DFT results

Within r2SCAN, Pb6STe5 in C2/m is found to have a volume of 33.4 Å³/atom.